We ran HSE on CdBaS₂ in R3̄m and found that its volumetric mass density is 3.342 g/cm³, its average nearest-neighbor distance is 2.531 angstrom, its a-axis lattice constant is 4.862 angstrom and its average distance from the Cd site to its 2 nearest neighbors is 2.314 angstrom.

When Al₄PbSb₄S in R3m is calculated with HSE, the volumetric mass density is 4.539 g/cm³, the average nearest-neighbor distance is 2.617 angstrom, the a-axis lattice constant is 4.404 angstrom, the c-axis length is 54.50 angstrom and the average distance from the Pb site to its 4 nearest neighbors is 2.901 angstrom.

When ordered ZnS₀.₂Se₀.₈ in I4̄ is calculated with r²SCAN, the volumetric mass density is 5.080 g/cm³, the average nearest-neighbor distance is 2.396 angstrom, the a-axis lattice constant is 8.868 angstrom, the c-axis length is 5.609 angstrom and the average distance from the Zn site to its 4 nearest neighbors is 2.430 angstrom.

When HfMoSi2C4 in P3m1 is calculated with GGA-PBEsol, the volumetric mass density is 6.487 g/cm³, the average nearest-neighbor distance is 1.942 angstrom, the a-axis lattice constant is 3.193 angstrom, the c-axis length is 10.98 angstrom and the average distance from the Hf site to its 4 nearest neighbors is 2.125 angstrom.

When SnGaAu in F4̄3m is calculated with r²SCAN, the volumetric mass density is 9.633 g/cm³, the average nearest-neighbor distance is 2.784 angstrom, the a-axis lattice constant is 6.429 angstrom and the average distance from the Au site to its 8 nearest neighbors is 2.784 angstrom.

When Cu₂Ca₂NAs in P6̄m2 is calculated with r²SCAN, the volumetric mass density is 4.882 g/cm³, the average nearest-neighbor distance is 2.450 angstrom, the a-axis lattice constant is 3.913 angstrom, the c-axis length is 7.598 angstrom and the average distance from the N site to its 3 nearest neighbors is 2.259 angstrom.

We ran r²SCAN on PdNi₅ in R32 and found that its volumetric mass density is 9.703 g/cm³, its average nearest-neighbor distance is 2.483 angstrom, its a-axis lattice constant is 4.348 angstrom, its c-axis length is 12.54 angstrom and its average distance from the Ni site to its 12 nearest neighbors is 2.526 angstrom.

When SrZn2As2 in I4/mmm is calculated with HSE, the volumetric mass density is 5.569 g/cm³, the average nearest-neighbor distance is 2.727 angstrom, the a-axis lattice constant is 4.049 angstrom, the c-axis length is 13.40 angstrom and the average distance from the Zn site to its 4 nearest neighbors is 2.567 angstrom.

We ran r²SCAN on AlScSrTeSe₃ in Aem2 and found that its volumetric mass density is 4.162 g/cm³, its average nearest-neighbor distance is 2.579 angstrom, its a-axis lattice constant is 6.745 angstrom, its cell length b is 11.36 angstrom, its c-axis length is 10.92 angstrom and its average distance from the Sc site to its 4 nearest neighbors is 2.654 angstrom.

When CuNiBa₂As₂ in P6̄m2 is calculated with r²SCAN, the volumetric mass density is 6.171 g/cm³, the average nearest-neighbor distance is 2.751 angstrom, the a-axis lattice constant is 4.224 angstrom, the c-axis length is 9.521 angstrom and the average distance from the Cu site to its 3 nearest neighbors is 2.439 angstrom.

When BaPt2Li4 in I4/mmm is calculated with r²SCAN, the volumetric mass density is 7.509 g/cm³, the average nearest-neighbor distance is 2.684 angstrom, the a-axis lattice constant is 6.595 angstrom, the c-axis length is 5.646 angstrom and the average distance from the Li site to its 11 nearest neighbors is 2.893 angstrom.

When Zn₄HgSe₄Te in Imm2 is calculated with r²SCAN, the volumetric mass density is 6.001 g/cm³, the average nearest-neighbor distance is 2.504 angstrom, the a-axis lattice constant is 4.121 angstrom, the cell length b is 4.139 angstrom, the c-axis length is 29.38 angstrom and the average distance from the Hg site to its 4 nearest neighbors is 2.727 angstrom.

When MoNbTiSi₅ in P4/mmm is calculated with r²SCAN, the volumetric mass density is 5.445 g/cm³, the average nearest-neighbor distance is 2.706 angstrom, the a-axis lattice constant is 3.919 angstrom, the c-axis length is 7.491 angstrom and the average distance from the Si site to its 12 nearest neighbors is 2.732 angstrom.

We ran r²SCAN on Li₂BeCl₄ in I4̄2m and found that its volumetric mass density is 1.803 g/cm³, its average nearest-neighbor distance is 2.131 angstrom, its a-axis lattice constant is 5.647 angstrom, its c-axis length is 9.513 angstrom and its mean distance between the Cl site and its first-shell neighbors is 2.032 angstrom.

We ran r²SCAN on Lu3ScB8 in P6/mmm and found that its volumetric mass density is 8.366 g/cm³, its average nearest-neighbor distance is 2.094 angstrom, its a-axis lattice constant is 6.419 angstrom, its c-axis length is 3.651 angstrom, its mean Sc–neighbor distance (12 nearest neighbors) is 2.585 angstrom and its mean Lu–neighbor distance (12 nearest neighbors) is 2.606 angstrom.

We ran r²SCAN on SnSc₂MgN₄ in I4̄2m and found that its volumetric mass density is 4.209 g/cm³, its average nearest-neighbor distance is 2.091 angstrom, its a-axis lattice constant is 4.869 angstrom, its c-axis length is 9.617 angstrom and its average distance from the Sc site to its 4 nearest neighbors is 2.096 angstrom.

When HgPb₂MgTe₄ in Pm is calculated with r²SCAN, the volumetric mass density is 6.545 g/cm³, the average nearest-neighbor distance is 2.886 angstrom, the a-axis lattice constant is 7.795 angstrom, the cell length b is 4.521 angstrom, the c-axis length is 8.676 angstrom and the β (conventional cell) is 107.4 degrees.

When hafnium silicate in I4̄m2 is calculated with HSE, the volumetric mass density is 3.289 g/cm³, the average nearest-neighbor distance is 1.669 angstrom, the a-axis lattice constant is 8.175 angstrom and the average distance from the Hf site to its 4 nearest neighbors is 1.922 angstrom. Experimentally, HfSiO4 (hafnon, zircon type, I41/amd) has a density of 7 g/cm³.

We ran r²SCAN on In2SbP in P-4m2 and found that its volumetric mass density is 5.251 g/cm³, its average nearest-neighbor distance is 2.656 angstrom, its a-axis lattice constant is 4.403 angstrom, its c-axis length is 6.236 angstrom and its average distance from the P site to its 4 nearest neighbors is 2.612 angstrom.

We ran r²SCAN on Zn₃Pb₂S₂Se₃ in R3m and found that its volumetric mass density is 5.684 g/cm³, its average nearest-neighbor distance is 2.534 angstrom, its a-axis lattice constant is 4.013 angstrom, its c-axis length is 57.28 angstrom and its average distance from the Pb site to its 4 nearest neighbors is 2.894 angstrom.

We ran GGA-PBEsol on SrScAu2Ga2 in P-3m1 and found that its volumetric mass density is 8.746 g/cm³, its average nearest-neighbor distance is 2.781 angstrom, its a-axis lattice constant is 4.477 angstrom, its c-axis length is 7.284 angstrom and its average distance from the Sc site to its 12 nearest neighbors is 2.946 angstrom.

We ran r²SCAN on KRbAl2Si2 in P4mm and found that its volumetric mass density is 2.482 g/cm³, its average nearest-neighbor distance is 2.846 angstrom, its a-axis lattice constant is 4.261 angstrom, its c-axis length is 8.649 angstrom and its average distance from the Rb site to its 8 nearest neighbors is 3.590 angstrom.

When Ba3As2 in P-3m1 is calculated with r²SCAN, the volumetric mass density is 4.882 g/cm³, the average nearest-neighbor distance is 3.339 angstrom, the a-axis lattice constant is 5.581 angstrom, the c-axis length is 7.085 angstrom and the average distance from the As site to its 8 nearest neighbors is 3.454 angstrom. Experiment gives Ba3As2 (phase not stated) a density of 4.1 g/cm³ (288 K).

We ran GGA-PBEsol on ordered Zr₀.₅Ti₀.₅Mn₂ in F4̄3m and found that its volumetric mass density is 7.602 g/cm³, its average nearest-neighbor distance is 2.534 angstrom, its a-axis lattice constant is 6.794 angstrom and its average distance from the Zr site to its 16 nearest neighbors is 2.849 angstrom.